Simulation summary

When Ca2AlNbO6 (P4/mmm) is calculated with GGA-PBEsol (remark: doubtful), the mh* (harmonic average over directions) is 1.176 m_e. When LiNbO3-type zinc metatitanate is calculated with rigid-ion Morse (force field), the volume per atom is 10 A^3/atom. When NbW3Te8 (P-6m2) is calculated with rev-vdW-DF2, the volume per atom is 26 A^3/atom. We ran r²SCAN on Ta3W3N4 (P4mm) (-1% uniaxial strain along [110]) and found that its density of states within about 0.2 eV of the Fermi energy is 0.257 states/eV per atom, its energy relative to the unstrained structure is 2.359 meV per atom and its uniaxial stress (tension positive) is -6.619 GPa.